Simulation summary

Calculations on the initial uptake of HfCl4 after the inhibitor 1,3-dimethylimidazol-2-ylidene (100 Pa; a layer with a one-molecule gap in each cell wherever it stays, which leaves SiO2 with none) on Cu(111) (clean) vs. a-SiO2 (4.1 OH nm⁻²) (under 10 Pa of precursor) with transition-state theory on rev-vdW-DF2//r2SCAN+rVV10 (no better than guessing on published processes) (remark: this method missed its lab check on sticking probabilities; first steps on ideal surfaces, not a film's selectivity; one patch of a glass that a learned potential made; the limits are for a further step that takes 1 s or no time; the slab has a lower form; this approach missed its lab check on selectivity; uptake on Cu(111) is rough; uptake on SiO2 may be too high) yield a lower limit of log10 of the uptake-rate ratio Cu(111)/SiO2 at 150 °C of -8.5, a lower limit of log10 of the uptake-rate ratio Cu(111)/SiO2 at 250 °C of -9.5, a lower limit of log10 of the uptake-rate ratio Cu(111)/SiO2 at 350 °C of -9.9, a maximum log10 ratio of uptake rates, Cu(111) over SiO2, at 150 °C (upper bound) of -0.9, a maximum log10 ratio of uptake rates, Cu(111) over SiO2, at 250 °C (upper bound) of -1.1 and a maximum log10 ratio of uptake rates, Cu(111) over SiO2, at 350 °C (upper bound) of -0.8.